Crystal  Space group  System  Theory  Remark  Energy of formation [eV]
TiNi$_2$CuAl$_2$  Amm2, #38  B$_{i}^{0}$, 24-site supercell, all Δμ = 0 relative to the elemental phases  DFT (PBEsol)  -  1.53
MgRhPdGa  F$\bar{4}$3m, #216  V$_{Rh}^{0}$, 32-site supercell, all Δμ = 0 relative to the elemental phases  PET-MAD-S 1.6 (machine-learned potential)  -  1.00
Ga$_8$TeSe$_3$S$_4$  Pm, #6  Te$_{Se}^{0}$ (site 2 of 3), 32-site supercell, all Δμ = 0 relative to the elemental phases  optPBE-vdW  doubtful: it includes the strain energy of another functional's geometry  0.79
Y$_3$Ir$_2$In$_4$  P$\bar{6}$, #174  H$_{i}^{0}$, 27-site supercell, all Δμ = 0 relative to the elemental phases  DFT (r2SCAN)  -  -0.43
ScHf3Ir12  P4/mmm  neutral Ir vacancy (site 3 of 5), 32-atom cell, from the pure elements  vdW-DF2  doubtful: it includes the strain energy of another functional's geometry  1.24
ordered Zr$_{0.8}$Ti$_{0.2}$N  I4/m, #87  V$_{Zr}^{0}$, 30-site supercell, all Δμ = 0 relative to the elemental phases  DFT (PBEsol)  doubtful  3.28
SbTeCl  P3m1  neutral Te-on-Cl antisite, 27-atom cell, from the pure elements  TM  doubtful: it includes the strain energy of another functional's geometry  1.58
CaYPd5Si2  P4/mmm  neutral Si vacancy, 36-atom cell, from the pure elements  DFT (PBEsol)  -  2.53
MgTi3Co4  R-3m  neutral Ti vacancy (8-fold site), 32-atom cell, from the pure elements  DFT (PBEsol)  -  3.23
Sc$_6$ZrS$_8$  Fm$\bar{3}$m, #225  N$_{i}^{0}$, 30-site supercell, all Δμ = 0 relative to the elemental phases  MS0  doubtful: it includes the strain energy of another functional's geometry  1.37
CsNaPtAs2  C2/c  neutral Na vacancy, 30-atom cell, from the pure elements  SOGGA11  doubtful: it includes the strain energy of another functional's geometry  1.03
Cd$_5$Zn$_3$Se$_6$Te$_2$  R3m, #160  Te$_{i}^{0}$, 48-site supercell, all Δμ = 0 relative to the elemental phases  DFT (PBEsol)  -  1.48
AgCu$_3$  P4/mmm, #123  V$_{Ag}^{0}$, 32-atom cell, Cu-rich growth conditions  PET-MAD-S 1.6 (machine-learned potential)  -  1.16
Hf$_2$ZrIrAu$_2$Al$_3$  Amm2, #38  V$_{Zr}^{0}$, 36-site supercell, all Δμ = 0 relative to the elemental phases  PET-OMat-S (machine-learned potential)  -  3.10
Ca$_4$HfNb$_3$N$_8$  R$\bar{3}$m, #166  H$_{i}^{0}$, 32-site supercell, all Δμ = 0 relative to the elemental phases  DFT (r2SCAN)  -  1.10
Zr2S3  P-31c  neutral S interstitial, 40-atom cell, S-rich  DFT (r2SCAN)  -  1.53
HfNbCSn  P-3m1  neutral C vacancy (next to 6 Hf), 32-atom cell, from the pure elements  DFT (PBEsol)  -  3.27
CrN$_2$  P$\bar{6}$m2, #187  V$_{Cr}^{0}$, 36-atom cell, N-rich growth conditions  r2SCAN+rVV10  -  5.31
CoPt$_2$Ni$_2$  R3m, #160  V$_{Pt}^{0}$ (next to 3 Ni and 9 Pt), 35-site supercell, all Δμ = 0 relative to the elemental phases  r2SCAN+rVV10  doubtful: it includes the strain energy of another functional's geometry  1.36
Ba$_2$CuZn$_3$Sn$_4$  P$\bar{4}$m2, #115  He$_{i}^{0}$, 30-site supercell, all Δμ = 0 relative to the elemental phases  SevenNet-0 (machine-learned potential)  -  -0.40
Ag$_3$BiTe$_4$  C2/m, #12  Ag$_{Te}^{0}$ (next to 5 Ag and 1 Bi), 24-site supercell, all Δμ = 0 relative to the elemental phases  r2SCAN+SOC  doubtful: it includes the strain energy of another functional's geometry  1.04
AgNTi2Zr  No. 123  neutral native N interstitial (N_i), 30-atom supercell, referenced to the pure elements  DFT (r2SCAN)  -  -2.79
Ca2GeP2  Cmc21  neutral Li interstitial, 30-atom cell, from the pure elements  N12  doubtful: it includes the strain energy of another functional's geometry  0.12
WSn$_3$S$_5$Se$_3$  Cm, #8  W$_{i}^{0}$, 24-site supercell, all Δμ = 0 relative to the elemental phases  hybrid DFT (HSE06)  doubtful: it includes the strain energy of another functional's geometry  -0.46
TiCoNi$_2$Si$_2$  P2$_1$/m, #11  V$_{Ni}^{0}$ (4-fold site), 24-site supercell, all Δμ = 0 relative to the elemental phases  AM05  doubtful: it includes the strain energy of another functional's geometry  2.05
B1 ZnO  -  V$_{O}^{0}$, 32-atom cell, Zn-rich growth conditions  DFT (PBEsol)  -  1.43
Ba$_2$CuGeSi$_2$  Fmmm, #69  V$_{Cu}^{0}$, 24-site supercell, all Δμ = 0 relative to the elemental phases  PET-OMAD-S (machine-learned potential)  -  0.92
Ga$_2$Al$_2$P$_3$Sb  P3m1, #156  Al$_{Sb}^{0}$, 32-site supercell, all Δμ = 0 relative to the elemental phases  hybrid DFT (HSE06)  doubtful: it includes the strain energy of another functional's geometry  1.28
La3Cu8Zn  P3m1  neutral La vacancy (next to 12 Cu, 1 La and 3 Zn), 36-atom cell, from the pure elements  DFT (r2SCAN)  doubtful: a reported test of magnetic order or of stability may not show what is said of it  1.27
BaGaO8P2  No. 12  neutral O-site vacancy (VO) (site 2 of 3), 36-atom supercell, referenced to the pure elements  MACE-MPA-0 (machine-learned potential)  -  -0.97
ordered Mg$_{0.875}$Zn$_{0.125}$  P3m1, #156  V$_{Mg}^{0}$ (site 3 of 3), 72-atom cell, Mg-rich growth conditions  hybrid DFT (HSE06)  doubtful: it includes the strain energy of another functional's geometry  0.73
CaPdCd  Pnma, #62  V$_{Ca}^{0}$, 24-site supercell, all Δμ = 0 relative to the elemental phases  hybrid DFT (HSE06)  doubtful: it includes the strain energy of another functional's geometry  2.55